Relaxed structures from a DFT study of the reaction O-H* + GaMe3 → O-GaMe2* + CH4 (first ligand exchange) on hydroxylated wurtzite ZnO(10-10), with 3.0 terminal OH, 3.0 bridging OH and 3.0 H2O per nm²

They can include metastable forms and reference structures, such as a clean host or a free molecule. Learned potentials proposed many of the starting structures, and made any amorphous part.

A slab (C3GaH41O80Zn64), relaxed in r2SCAN+rVV10 with the first 88 atoms held:
189
Lattice="12.9027 0 0 0 10.3924 0 0 0 30" pbc="T T F"
H 1.854 4.167 6.003
H 8.318 4.17 6.008
H 1.847 9.373 6
H 8.319 9.37 6.008
H 6.069 4.037 6.57
H 12.515 4.037 6.569
H 6.075 9.238 6.571
H 12.517 9.236 6.568
O 1.286 4.003 6.761
O 5.088 4.026 6.765
O 7.744 4.007 6.762
O 11.533 4.026 6.764
O 1.282 9.206 6.76
O 5.092 9.226 6.764
O 7.747 9.205 6.763
O 11.533 9.224 6.76
H 4.942 3.122 7.176
H 11.389 3.121 7.174
H 4.946 8.321 7.171
H 11.388 8.32 7.169
H 1.544 2.453 7.562
H 7.999 2.456 7.565
H 1.546 7.647 7.561
H 8.002 7.651 7.565
O 4.84 1.925 8.349
O 11.291 1.925 8.347
Zn 1.596 5.087 8.326
Zn 8.048 5.091 8.327
O 4.841 7.121 8.347
O 11.292 7.121 8.347
Zn 1.595 10.286 8.326
Zn 8.048 10.287 8.33
Zn 4.858 0.016 8.387
Zn 11.307 0.016 8.384
O 1.598 1.899 8.387
O 8.049 1.902 8.389
Zn 4.857 5.212 8.388
Zn 11.308 5.212 8.388
O 1.599 7.095 8.386
O 8.051 7.097 8.39
Zn 3.285 2.573 9.286
Zn 6.37 2.577 9.334
Zn 9.738 2.574 9.289
Zn 12.822 2.575 9.333
O 3.223 4.545 9.29
O 9.675 4.546 9.292
Zn 3.287 7.769 9.285
Zn 6.372 7.772 9.333
Zn 9.739 7.77 9.288
Zn 12.823 7.772 9.332
O 3.223 9.742 9.289
O 9.676 9.742 9.292
O 0.008 4.541 9.365
O 6.46 4.542 9.366
O 0.007 9.737 9.365
O 6.46 9.737 9.367
O 3.217 1.942 11.145
O 9.669 1.943 11.146
O 3.217 7.139 11.144
O 9.669 7.139 11.147
O 0 1.941 11.18
O 6.451 1.942 11.181
Zn 0.002 5.164 11.217
Zn 3.221 5.161 11.169
Zn 6.453 5.164 11.218
Zn 9.673 5.161 11.171
O 0 7.138 11.18
O 6.451 7.138 11.181
Zn 0.001 10.359 11.217
Zn 3.221 10.357 11.169
Zn 6.452 10.36 11.218
Zn 9.673 10.357 11.171
Zn 1.617 2.58 12.08
Zn 4.825 2.575 12.082
Zn 8.068 2.58 12.08
Zn 11.278 2.576 12.082
O 1.624 4.546 12.136
O 4.824 4.545 12.131
O 8.075 4.546 12.136
O 11.277 4.545 12.132
Zn 1.617 7.776 12.079
Zn 4.826 7.771 12.081
Zn 8.068 7.777 12.08
Zn 11.279 7.772 12.082
O 1.623 9.742 12.136
O 4.824 9.74 12.131
O 8.075 9.743 12.136
O 11.276 9.74 12.132
O 11.29 7.153 13.95
O 1.599 1.965 13.952
O 4.846 1.961 13.958
O 8.047 1.965 13.953
O 11.291 1.96 13.956
Zn 1.608 5.192 13.983
Zn 4.845 5.193 13.978
Zn 8.06 5.192 13.987
Zn 11.29 5.182 13.985
O 1.609 7.159 13.95
O 4.846 7.162 13.963
O 8.036 7.16 13.957
Zn 1.605 10.388 13.987
Zn 4.846 10.379 13.985
Zn 8.06 10.386 13.991
Zn 11.288 10.38 13.985
Zn 3.218 2.57 14.877
Zn 6.452 2.569 14.925
Zn 9.667 2.583 14.883
Zn 12.897 2.578 14.916
O 3.23 4.547 14.896
O 0.007 4.555 14.917
O 6.445 4.553 14.935
O 9.669 4.556 14.901
Zn 3.222 7.794 14.883
Zn 6.446 7.787 14.941
Zn 9.666 7.778 14.875
Zn 12.9 7.775 14.903
O 0.002 9.753 14.918
O 3.221 9.764 14.9
O 6.455 9.764 14.937
O 9.671 9.751 14.901
O 3.214 1.961 16.732
O 9.654 1.953 16.724
Zn 3.21 5.233 16.701
O 3.202 7.171 16.729
O 9.664 7.153 16.714
O 6.446 1.968 16.81
O 12.899 1.955 16.787
Zn 6.467 5.228 16.757
Zn 9.765 5.191 16.752
Zn 12.834 5.184 16.778
O 6.444 7.173 16.824
O 12.898 7.153 16.766
Zn 3.298 10.371 16.755
Zn 6.389 10.366 16.809
Zn 9.75 10.382 16.753
Zn 12.83 10.377 16.779
Zn 4.816 2.531 17.725
Zn 11.264 2.616 17.704
O 1.624 4.503 17.685
O 4.827 4.513 17.687
O 8.074 4.508 17.689
O 11.294 4.522 17.717
Zn 11.274 7.817 17.695
O 1.614 9.711 17.691
O 4.828 9.723 17.731
O 8.078 9.707 17.701
O 11.286 9.726 17.722
Zn 1.609 2.503 17.767
Zn 8.083 2.511 17.793
Zn 1.599 7.713 17.77
Zn 8.091 7.707 17.796
Zn 4.802 7.806 17.805
H 1.634 5.094 18.504
H 4.751 5.12 18.495
H 8.173 5.097 18.503
H 1.659 10.27 18.513
H 8.125 10.254 18.533
H 11.185 0.529 18.918
H 11.256 5.738 18.922
H 4.722 0.504 18.971
O 1.926 1.414 19.322
O 8.389 1.409 19.331
O 11.036 1.434 19.319
O 1.803 6.534 19.27
O 4.498 6.538 19.265
O 8.493 6.538 19.267
O 11.098 6.642 19.316
O 4.561 1.414 19.358
H 3.522 6.542 19.436
H 3.572 1.424 19.54
H 10.053 1.442 19.518
H 10.105 6.627 19.495
H 6.518 8.658 19.766
H 6.567 4.543 20.025
H 7.923 6.642 20.038
H 1.367 1.572 20.088
H 7.849 1.583 20.108
H 1.291 6.707 20.065
C 6.409 8.384 20.824
C 6.41 4.911 21.046
Ga 5.423 6.654 21.068
H 7.408 8.419 21.268
H 5.825 9.186 21.284
H 7.391 4.944 21.529
H 5.815 4.161 21.574
H 3.208 5.864 22.138
H 3.257 7.635 22.086
C 3.854 6.737 22.268
H 4.161 6.759 23.317

A slab (C3GaH41O80Zn64), relaxed in r2SCAN+rVV10 with the first 88 atoms held:
189
Lattice="12.9027 0 0 0 10.3924 0 0 0 30" pbc="T T F"
H 1.854 4.167 6.003
H 8.318 4.17 6.008
H 1.847 9.373 6
H 8.319 9.37 6.008
H 6.069 4.037 6.57
H 12.515 4.037 6.569
H 6.075 9.238 6.571
H 12.517 9.236 6.568
O 1.286 4.003 6.761
O 5.088 4.026 6.765
O 7.744 4.007 6.762
O 11.533 4.026 6.764
O 1.282 9.206 6.76
O 5.092 9.226 6.764
O 7.747 9.205 6.763
O 11.533 9.224 6.76
H 4.942 3.122 7.176
H 11.389 3.121 7.174
H 4.946 8.321 7.171
H 11.388 8.32 7.169
H 1.544 2.453 7.562
H 7.999 2.456 7.565
H 1.546 7.647 7.561
H 8.002 7.651 7.565
O 4.84 1.925 8.349
O 11.291 1.925 8.347
Zn 1.596 5.087 8.326
Zn 8.048 5.091 8.327
O 4.841 7.121 8.347
O 11.292 7.121 8.347
Zn 1.595 10.286 8.326
Zn 8.048 10.287 8.33
Zn 4.858 0.016 8.387
Zn 11.307 0.016 8.384
O 1.598 1.899 8.387
O 8.049 1.902 8.389
Zn 4.857 5.212 8.388
Zn 11.308 5.212 8.388
O 1.599 7.095 8.386
O 8.051 7.097 8.39
Zn 3.285 2.573 9.286
Zn 6.37 2.577 9.334
Zn 9.738 2.574 9.289
Zn 12.822 2.575 9.333
O 3.223 4.545 9.29
O 9.675 4.546 9.292
Zn 3.287 7.769 9.285
Zn 6.372 7.772 9.333
Zn 9.739 7.77 9.288
Zn 12.823 7.772 9.332
O 3.223 9.742 9.289
O 9.676 9.742 9.292
O 0.008 4.541 9.365
O 6.46 4.542 9.366
O 0.007 9.737 9.365
O 6.46 9.737 9.367
O 3.217 1.942 11.145
O 9.669 1.943 11.146
O 3.217 7.139 11.144
O 9.669 7.139 11.147
O 0 1.941 11.18
O 6.451 1.942 11.181
Zn 0.002 5.164 11.217
Zn 3.221 5.161 11.169
Zn 6.453 5.164 11.218
Zn 9.673 5.161 11.171
O 0 7.138 11.18
O 6.451 7.138 11.181
Zn 0.001 10.359 11.217
Zn 3.221 10.357 11.169
Zn 6.452 10.36 11.218
Zn 9.673 10.357 11.171
Zn 1.617 2.58 12.08
Zn 4.825 2.575 12.082
Zn 8.068 2.58 12.08
Zn 11.278 2.576 12.082
O 1.624 4.546 12.136
O 4.824 4.545 12.131
O 8.075 4.546 12.136
O 11.277 4.545 12.132
Zn 1.617 7.776 12.079
Zn 4.826 7.771 12.081
Zn 8.068 7.777 12.08
Zn 11.279 7.772 12.082
O 1.623 9.742 12.136
O 4.824 9.74 12.131
O 8.075 9.743 12.136
O 11.276 9.74 12.132
O 8.048 7.157 13.944
O 11.29 7.154 13.947
O 1.611 1.963 13.954
O 4.832 1.958 13.959
O 8.047 1.964 13.952
O 11.294 1.96 13.955
Zn 1.618 5.191 13.989
Zn 4.831 5.187 13.986
Zn 8.057 5.19 13.985
Zn 11.292 5.183 13.979
O 1.62 7.161 13.96
O 4.823 7.161 13.971
Zn 1.623 10.385 13.991
Zn 4.828 10.375 13.988
Zn 8.06 10.389 13.987
Zn 11.292 10.382 13.982
Zn 0.003 2.571 14.911
Zn 3.219 2.596 14.892
Zn 6.444 2.572 14.913
Zn 9.668 2.58 14.874
O 0.006 4.547 14.905
O 6.449 4.55 14.911
O 3.221 4.574 14.941
O 9.672 4.552 14.891
Zn 0 7.79 14.879
Zn 3.215 7.766 14.941
Zn 6.449 7.787 14.897
Zn 9.665 7.783 14.862
O 3.221 9.74 14.929
O 0.007 9.765 14.92
O 6.452 9.763 14.921
O 9.673 9.754 14.9
O 3.213 1.971 16.739
O 9.659 1.961 16.722
Zn 9.745 5.185 16.733
Zn 12.827 5.191 16.747
O 9.658 7.148 16.703
O 12.884 7.158 16.734
Zn 9.749 10.39 16.748
Zn 3.303 0.004 16.773
Zn 6.394 0 16.783
O 6.446 1.973 16.795
O 12.899 1.964 16.79
Zn 3.293 5.187 16.803
Zn 6.402 5.185 16.759
O 3.2 7.159 16.834
O 6.466 7.156 16.757
Zn 12.837 10.385 16.784
Zn 11.26 7.831 17.648
Zn 4.821 2.631 17.723
Zn 11.266 2.628 17.698
O 1.597 4.508 17.697
O 4.856 4.548 17.74
O 8.074 4.516 17.687
O 11.286 4.539 17.711
Zn 4.86 7.84 17.707
O 1.617 9.714 17.702
O 4.848 9.741 17.727
O 8.073 9.702 17.689
O 11.285 9.734 17.722
Zn 1.614 2.496 17.777
Zn 8.073 2.513 17.767
Zn 1.569 7.715 17.777
Zn 8.076 7.692 17.757
H 1.517 5.02 18.536
H 8.144 5.089 18.502
H 1.662 10.257 18.535
H 8.123 10.255 18.514
H 11.191 5.699 18.825
H 11.185 0.544 18.92
H 5.005 5.671 18.852
H 4.739 0.549 18.955
O 1.931 1.418 19.332
O 8.382 1.418 19.32
O 11.033 1.449 19.318
O 4.587 1.457 19.343
O 5.137 6.589 19.275
O 8.447 6.609 19.305
O 11.1 6.607 19.268
O 1.175 6.653 19.364
H 3.605 1.463 19.544
H 10.05 1.456 19.513
H 10.132 6.645 19.523
H 0.232 6.699 19.586
H 3.437 8.682 19.756
H 4.487 6.666 19.992
H 7.827 6.721 20.031
H 1.389 1.593 20.106
H 7.819 1.578 20.082
H 3.352 4.641 20.056
C 3.209 8.463 20.807
C 3.133 5.005 21.067
Ga 2.183 6.767 21.121
H 2.591 9.293 21.158
H 4.157 8.526 21.351
H 2.481 4.261 21.534
H 4.075 4.987 21.623
H 0.068 7.788 22.187
H 0.042 6.029 22.36
C 0.686 6.911 22.396
H 1.049 7.008 23.423

A slab (C3GaH41O80Zn64), relaxed in r2SCAN+rVV10 with the first 88 atoms held:
189
Lattice="12.9027 0 0 0 10.3924 0 0 0 30" pbc="T T F"
H 1.854 4.167 6.003
H 8.318 4.17 6.008
H 1.847 9.373 6
H 8.319 9.37 6.008
H 6.069 4.037 6.57
H 12.515 4.037 6.569
H 6.075 9.238 6.571
H 12.517 9.236 6.568
O 1.286 4.003 6.761
O 5.088 4.026 6.765
O 7.744 4.007 6.762
O 11.533 4.026 6.764
O 1.282 9.206 6.76
O 5.092 9.226 6.764
O 7.747 9.205 6.763
O 11.533 9.224 6.76
H 4.942 3.122 7.176
H 11.389 3.121 7.174
H 4.946 8.321 7.171
H 11.388 8.32 7.169
H 1.544 2.453 7.562
H 7.999 2.456 7.565
H 1.546 7.647 7.561
H 8.002 7.651 7.565
O 4.84 1.925 8.349
O 11.291 1.925 8.347
Zn 1.596 5.087 8.326
Zn 8.048 5.091 8.327
O 4.841 7.121 8.347
O 11.292 7.121 8.347
Zn 1.595 10.286 8.326
Zn 8.048 10.287 8.33
Zn 4.858 0.016 8.387
Zn 11.307 0.016 8.384
O 1.598 1.899 8.387
O 8.049 1.902 8.389
Zn 4.857 5.212 8.388
Zn 11.308 5.212 8.388
O 1.599 7.095 8.386
O 8.051 7.097 8.39
Zn 3.285 2.573 9.286
Zn 6.37 2.577 9.334
Zn 9.738 2.574 9.289
Zn 12.822 2.575 9.333
O 3.223 4.545 9.29
O 9.675 4.546 9.292
Zn 3.287 7.769 9.285
Zn 6.372 7.772 9.333
Zn 9.739 7.77 9.288
Zn 12.823 7.772 9.332
O 3.223 9.742 9.289
O 9.676 9.742 9.292
O 0.008 4.541 9.365
O 6.46 4.542 9.366
O 0.007 9.737 9.365
O 6.46 9.737 9.367
O 3.217 1.942 11.145
O 9.669 1.943 11.146
O 3.217 7.139 11.144
O 9.669 7.139 11.147
O 0 1.941 11.18
O 6.451 1.942 11.181
Zn 0.002 5.164 11.217
Zn 3.221 5.161 11.169
Zn 6.453 5.164 11.218
Zn 9.673 5.161 11.171
O 0 7.138 11.18
O 6.451 7.138 11.181
Zn 0.001 10.359 11.217
Zn 3.221 10.357 11.169
Zn 6.452 10.36 11.218
Zn 9.673 10.357 11.171
Zn 1.617 2.58 12.08
Zn 4.825 2.575 12.082
Zn 8.068 2.58 12.08
Zn 11.278 2.576 12.082
O 1.624 4.546 12.136
O 4.824 4.545 12.131
O 8.075 4.546 12.136
O 11.277 4.545 12.132
Zn 1.617 7.776 12.079
Zn 4.826 7.771 12.081
Zn 8.068 7.777 12.08
Zn 11.279 7.772 12.082
O 1.623 9.742 12.136
O 4.824 9.74 12.131
O 8.075 9.743 12.136
O 11.276 9.74 12.132
O 8.048 7.157 13.944
O 11.29 7.153 13.946
O 1.61 1.963 13.954
O 4.832 1.958 13.958
O 8.047 1.963 13.951
O 11.294 1.96 13.955
Zn 1.618 5.191 13.989
Zn 4.831 5.187 13.986
Zn 8.058 5.19 13.985
Zn 11.292 5.182 13.98
O 1.62 7.161 13.96
O 4.823 7.161 13.97
Zn 1.623 10.385 13.991
Zn 4.828 10.375 13.988
Zn 8.06 10.389 13.987
Zn 11.292 10.382 13.983
Zn 0.003 2.57 14.911
Zn 3.219 2.595 14.891
Zn 6.443 2.572 14.913
Zn 9.668 2.58 14.874
O 0.006 4.547 14.905
O 6.449 4.55 14.91
O 3.22 4.574 14.941
O 9.672 4.551 14.892
Zn -0.001 7.789 14.88
Zn 3.215 7.765 14.941
Zn 6.449 7.786 14.897
Zn 9.665 7.782 14.863
O 3.221 9.739 14.928
O 0.007 9.764 14.919
O 6.452 9.762 14.921
O 9.673 9.753 14.9
O 3.214 1.97 16.738
O 9.659 1.96 16.721
Zn 9.745 5.185 16.734
Zn 12.827 5.19 16.749
O 9.659 7.147 16.703
O 12.884 7.157 16.734
Zn 9.749 10.389 16.748
Zn 3.303 0.003 16.771
Zn 6.394 0 16.782
O 6.446 1.973 16.794
O 12.899 1.963 16.79
Zn 3.293 5.186 16.803
Zn 6.402 5.184 16.759
O 3.2 7.158 16.834
O 6.465 7.155 16.758
Zn 12.837 10.384 16.783
Zn 11.26 7.829 17.649
Zn 4.821 2.63 17.724
Zn 11.267 2.627 17.698
O 1.597 4.505 17.697
O 4.857 4.546 17.738
O 8.074 4.515 17.687
O 11.286 4.538 17.712
Zn 4.859 7.84 17.708
O 1.617 9.713 17.699
O 4.847 9.741 17.726
O 8.072 9.701 17.688
O 11.285 9.733 17.721
Zn 1.615 2.492 17.777
Zn 8.073 2.51 17.767
Zn 1.569 7.714 17.778
Zn 8.076 7.691 17.757
H 1.52 5.012 18.538
H 8.143 5.085 18.503
H 1.662 10.256 18.533
H 8.122 10.253 18.514
H 11.191 5.701 18.83
H 11.186 0.543 18.92
H 5.004 5.671 18.854
H 4.741 0.546 18.951
O 1.934 1.415 19.332
O 8.382 1.417 19.32
O 11.033 1.448 19.318
O 4.589 1.453 19.341
O 5.136 6.589 19.276
O 8.451 6.612 19.307
O 11.099 6.61 19.27
O 1.177 6.661 19.369
H 3.607 1.459 19.541
H 10.05 1.455 19.513
H 10.13 6.648 19.522
H 0.235 6.708 19.593
H 3.388 8.695 19.766
H 3.353 4.629 20.032
H 4.487 6.667 19.993
H 7.834 6.726 20.035
H 1.394 1.591 20.108
H 7.82 1.577 20.082
C 3.235 8.438 20.823
C 3.128 4.979 21.046
Ga 2.192 6.749 21.123
H 4.221 8.467 21.297
H 2.659 9.263 21.251
H 2.467 4.234 21.498
H 4.066 4.948 21.608
H 0.107 7.787 22.237
H 0.036 6.024 22.342
C 0.703 6.887 22.408
H 1.073 6.933 23.435

A slab (C3GaH41O80Zn64), relaxed in r2SCAN+rVV10 with the first 88 atoms held:
189
Lattice="12.9027 0 0 0 10.3924 0 0 0 30" pbc="T T F"
H 1.854 4.167 6.003
H 8.318 4.17 6.008
H 1.847 9.373 6
H 8.319 9.37 6.009
H 6.069 4.037 6.57
H 12.515 4.037 6.569
H 6.075 9.238 6.571
H 12.516 9.236 6.568
O 1.286 4.004 6.761
O 5.088 4.026 6.765
O 7.744 4.007 6.762
O 11.533 4.026 6.764
O 1.282 9.206 6.76
O 5.092 9.226 6.764
O 7.748 9.205 6.763
O 11.533 9.224 6.76
H 4.942 3.122 7.176
H 11.389 3.121 7.174
H 4.946 8.321 7.171
H 11.388 8.32 7.169
H 1.544 2.453 7.562
H 7.999 2.456 7.565
H 1.546 7.647 7.561
H 8.002 7.651 7.565
O 4.84 1.925 8.349
O 11.291 1.925 8.347
Zn 1.596 5.087 8.326
Zn 8.048 5.091 8.327
O 4.842 7.121 8.347
O 11.292 7.121 8.347
Zn 1.596 10.286 8.326
Zn 8.048 10.287 8.33
Zn 4.858 0.016 8.388
Zn 11.308 0.016 8.384
O 1.598 1.9 8.387
O 8.049 1.902 8.39
Zn 4.858 5.212 8.388
Zn 11.308 5.212 8.388
O 1.599 7.095 8.386
O 8.051 7.097 8.39
Zn 3.285 2.573 9.286
Zn 6.37 2.577 9.334
Zn 9.738 2.574 9.288
Zn 12.822 2.575 9.333
O 3.223 4.545 9.29
O 9.675 4.546 9.292
Zn 3.287 7.769 9.285
Zn 6.372 7.772 9.333
Zn 9.739 7.77 9.288
Zn 12.823 7.772 9.332
O 3.223 9.742 9.289
O 9.676 9.742 9.292
O 0.008 4.541 9.365
O 6.46 4.542 9.366
O 0.007 9.737 9.365
O 6.46 9.737 9.367
O 3.217 1.942 11.145
O 9.669 1.943 11.146
O 3.217 7.139 11.144
O 9.669 7.139 11.147
O 0 1.941 11.18
O 6.451 1.942 11.182
Zn 0.002 5.164 11.217
Zn 3.221 5.161 11.169
Zn 6.453 5.164 11.218
Zn 9.673 5.161 11.171
O 0 7.138 11.18
O 6.451 7.138 11.181
Zn 0.001 10.359 11.217
Zn 3.221 10.357 11.169
Zn 6.452 10.36 11.218
Zn 9.673 10.357 11.171
Zn 1.617 2.58 12.08
Zn 4.825 2.576 12.082
Zn 8.068 2.58 12.08
Zn 11.278 2.576 12.082
O 1.624 4.546 12.136
O 4.824 4.545 12.131
O 8.075 4.546 12.136
O 11.277 4.545 12.132
Zn 1.617 7.776 12.079
Zn 4.826 7.771 12.081
Zn 8.068 7.777 12.08
Zn 11.279 7.772 12.082
O 1.624 9.742 12.136
O 4.824 9.74 12.131
O 8.075 9.743 12.136
O 11.276 9.74 12.132
O 8.048 7.156 13.944
O 11.29 7.153 13.946
O 1.61 1.963 13.954
O 4.832 1.958 13.958
O 8.047 1.963 13.951
O 11.294 1.96 13.955
Zn 1.618 5.191 13.989
Zn 4.831 5.187 13.986
Zn 8.058 5.189 13.985
Zn 11.291 5.182 13.981
O 1.62 7.161 13.959
O 4.823 7.16 13.97
Zn 1.622 10.385 13.991
Zn 4.828 10.375 13.988
Zn 8.059 10.389 13.987
Zn 11.292 10.382 13.983
Zn 0.003 2.57 14.911
Zn 3.219 2.595 14.891
Zn 6.443 2.572 14.913
Zn 9.667 2.579 14.874
O 0.006 4.547 14.905
O 6.449 4.549 14.91
O 3.22 4.573 14.94
O 9.671 4.551 14.892
Zn -0.001 7.788 14.88
Zn 3.215 7.765 14.941
Zn 6.449 7.786 14.897
Zn 9.665 7.782 14.863
O 3.221 9.739 14.927
O 0.007 9.763 14.919
O 6.451 9.762 14.921
O 9.672 9.753 14.9
O 3.213 1.969 16.738
O 9.659 1.96 16.721
Zn 9.745 5.184 16.734
Zn 12.828 5.19 16.75
O 9.659 7.147 16.703
O 12.884 7.157 16.735
Zn 9.748 10.388 16.748
Zn 3.302 0.002 16.771
O 6.446 1.971 16.795
O 12.899 1.962 16.79
Zn 3.292 5.186 16.802
Zn 6.402 5.184 16.759
O 3.2 7.158 16.833
O 6.466 7.155 16.757
Zn 6.393 10.391 16.782
Zn 12.837 10.383 16.783
Zn 11.261 7.829 17.649
Zn 4.82 2.629 17.724
Zn 11.266 2.626 17.698
O 1.598 4.504 17.697
O 4.856 4.545 17.737
O 8.073 4.514 17.687
O 11.286 4.538 17.712
Zn 4.86 7.838 17.708
O 1.617 9.713 17.7
O 4.847 9.74 17.727
O 8.072 9.701 17.688
O 11.285 9.733 17.721
Zn 1.614 2.492 17.777
Zn 8.073 2.509 17.766
Zn 1.57 7.714 17.777
Zn 8.076 7.691 17.758
H 1.521 5.013 18.537
H 8.143 5.085 18.503
H 1.662 10.258 18.532
H 8.122 10.254 18.513
H 11.193 5.701 18.829
H 11.186 0.543 18.92
H 5.001 5.667 18.851
H 4.741 0.546 18.951
O 1.932 1.412 19.331
O 8.382 1.415 19.319
O 11.033 1.448 19.318
O 4.59 1.453 19.341
O 5.136 6.585 19.273
O 8.451 6.61 19.306
O 11.101 6.609 19.27
O 1.184 6.658 19.368
H 3.608 1.46 19.542
H 10.05 1.454 19.512
H 10.132 6.647 19.522
H 0.243 6.706 19.594
H 3.392 8.698 19.783
H 3.34 4.616 20.03
H 4.492 6.665 19.994
H 7.835 6.724 20.035
H 1.392 1.587 20.106
H 7.821 1.575 20.083
C 3.248 8.427 20.837
C 3.132 4.97 21.046
Ga 2.197 6.74 21.125
H 4.238 8.444 21.303
H 2.681 9.249 21.282
H 2.481 4.225 21.512
H 4.08 4.941 21.592
H 0.124 7.796 22.241
H 0.016 6.032 22.306
C 0.699 6.88 22.399
H 1.059 6.895 23.431

A slab (C2GaH37O80Zn64), relaxed in r2SCAN+rVV10 with the first 88 atoms held:
184
Lattice="12.9027 0 0 0 10.3924 0 0 0 30" pbc="T T F"
H 1.854 4.167 6.003
H 8.318 4.17 6.008
H 1.847 9.373 6
H 8.319 9.37 6.008
H 6.069 4.037 6.57
H 12.515 4.037 6.569
H 6.075 9.238 6.571
H 12.517 9.236 6.568
O 1.286 4.003 6.761
O 5.088 4.026 6.765
O 7.744 4.007 6.762
O 11.533 4.026 6.764
O 1.282 9.206 6.76
O 5.092 9.226 6.764
O 7.747 9.205 6.763
O 11.533 9.224 6.76
H 4.942 3.122 7.176
H 11.389 3.121 7.174
H 4.946 8.321 7.171
H 11.388 8.32 7.169
H 1.544 2.453 7.562
H 7.999 2.456 7.565
H 1.546 7.647 7.561
H 8.002 7.651 7.565
O 4.84 1.925 8.349
O 11.291 1.925 8.347
Zn 1.596 5.087 8.326
Zn 8.048 5.091 8.327
O 4.841 7.121 8.347
O 11.292 7.121 8.347
Zn 1.595 10.286 8.326
Zn 8.048 10.287 8.33
Zn 4.858 0.016 8.387
Zn 11.307 0.016 8.384
O 1.598 1.899 8.387
O 8.049 1.902 8.389
Zn 4.857 5.212 8.388
Zn 11.308 5.212 8.388
O 1.599 7.095 8.386
O 8.051 7.097 8.39
Zn 3.285 2.573 9.286
Zn 6.37 2.577 9.334
Zn 9.738 2.574 9.289
Zn 12.822 2.575 9.333
O 3.223 4.545 9.29
O 9.675 4.546 9.292
Zn 3.287 7.769 9.285
Zn 6.372 7.772 9.333
Zn 9.739 7.77 9.288
Zn 12.823 7.772 9.332
O 3.223 9.742 9.289
O 9.676 9.742 9.292
O 0.008 4.541 9.365
O 6.46 4.542 9.366
O 0.007 9.737 9.365
O 6.46 9.737 9.367
O 3.217 1.942 11.145
O 9.669 1.943 11.146
O 3.217 7.139 11.144
O 9.669 7.139 11.147
O 0 1.941 11.18
O 6.451 1.942 11.181
Zn 0.002 5.164 11.217
Zn 3.221 5.161 11.169
Zn 6.453 5.164 11.218
Zn 9.673 5.161 11.171
O 0 7.138 11.18
O 6.451 7.138 11.181
Zn 0.001 10.359 11.217
Zn 3.221 10.357 11.169
Zn 6.452 10.36 11.218
Zn 9.673 10.357 11.171
Zn 1.617 2.58 12.08
Zn 4.825 2.575 12.082
Zn 8.068 2.58 12.08
Zn 11.278 2.576 12.082
O 1.624 4.546 12.136
O 4.824 4.545 12.131
O 8.075 4.546 12.136
O 11.277 4.545 12.132
Zn 1.617 7.776 12.079
Zn 4.826 7.771 12.081
Zn 8.068 7.777 12.08
Zn 11.279 7.772 12.082
O 1.623 9.742 12.136
O 4.824 9.74 12.131
O 8.075 9.743 12.136
O 11.276 9.74 12.132
O 1.602 1.964 13.952
O 4.843 1.961 13.957
O 8.048 1.963 13.952
O 11.292 1.959 13.956
Zn 1.614 5.191 13.988
Zn 4.842 5.18 13.988
Zn 8.055 5.19 13.991
Zn 11.287 5.184 13.981
O 1.603 7.16 13.953
O 4.843 7.153 13.957
O 8.046 7.158 13.952
O 11.289 7.156 13.954
Zn 1.614 10.387 13.988
Zn 4.843 10.381 13.984
Zn 8.058 10.387 13.989
Zn 11.29 10.38 13.983
Zn 3.22 2.59 14.878
Zn 6.449 2.582 14.92
Zn 9.667 2.582 14.876
Zn 12.901 2.578 14.909
O 0.002 4.555 14.915
O 3.22 4.563 14.914
O 6.454 4.559 14.936
O 9.672 4.555 14.902
Zn 3.225 7.775 14.883
Zn 6.446 7.773 14.924
Zn 9.663 7.781 14.874
Zn 12.899 7.781 14.897
O 3.223 9.747 14.902
O 0.003 9.757 14.925
O 6.454 9.752 14.925
O 9.673 9.753 14.905
O 3.211 1.954 16.72
O 9.662 1.962 16.725
Zn 9.746 5.189 16.746
O 3.211 7.159 16.739
O 9.663 7.153 16.721
Zn 3.311 10.384 16.746
Zn 12.829 -0.001 16.781
O 6.452 1.954 16.791
O 12.893 1.97 16.79
Zn 3.315 5.196 16.767
Zn 6.375 5.196 16.801
Zn 12.828 5.184 16.764
O 6.447 7.166 16.797
O 12.892 7.156 16.773
Zn 6.388 10.373 16.787
Zn 9.748 10.389 16.751
Zn 4.82 2.619 17.699
Zn 11.263 2.635 17.701
O 1.612 4.503 17.683
O 4.833 4.52 17.729
O 8.072 4.515 17.696
O 11.287 4.546 17.731
Zn 1.619 7.728 17.699
Zn 11.263 7.833 17.68
O 1.618 9.724 17.685
O 4.835 9.738 17.734
O 8.075 9.705 17.696
O 11.285 9.739 17.732
Zn 1.623 2.488 17.755
Zn 8.069 2.509 17.761
Zn 8.071 7.694 17.768
Zn 4.821 7.827 17.764
H 1.617 5.006 18.525
H 8.137 5.069 18.519
H 1.67 10.27 18.516
H 8.123 10.262 18.518
H 4.742 0.536 18.915
H 11.182 0.549 18.918
H 11.209 5.728 18.875
H 4.739 5.778 18.975
O 1.937 1.423 19.326
O 4.599 1.44 19.326
O 8.384 1.425 19.325
O 11.032 1.453 19.324
O 8.436 6.624 19.33
O 11.097 6.632 19.309
O 4.624 6.69 19.337
O 1.639 6.705 19.379
H 3.619 1.453 19.527
H 10.047 1.461 19.514
H 10.12 6.656 19.529
H 0.805 6.781 19.858
H 1.38 1.586 20.091
H 7.811 1.584 20.08
H 7.847 6.765 20.076
H 3.217 9.311 20.411
Ga 3.224 6.778 20.628
H 3.228 4.237 20.741
C 3.222 8.625 21.263
C 3.125 5.025 21.493
H 2.346 8.848 21.876
H 4.111 8.846 21.857
H 2.171 4.88 22.005
H 3.921 4.888 22.226
